amorphous HfO2 with 6.7 OH per nm², reaction O-H* + AlMe2(OiPr) → O-AlMe(OiPr)* + CH4 (AlMe2(OiPr) = isopropoxodimethylaluminium), 1.19 nm² cell | HSE06-D3(BJ)//r²SCAN+rVV10 (remark: not checked against measurements; one patch of a glass that a learned potential made) | energy change of reaction from isolated reactants to adsorbed products -3.53 eV | ΔE_rxn (separated reactants → separated products) -3.22 eV | annealed-surface reaction energy, separated reactants to separated products -3.58 eV | energy cost of desorbing the volatile by-product 0.31 eV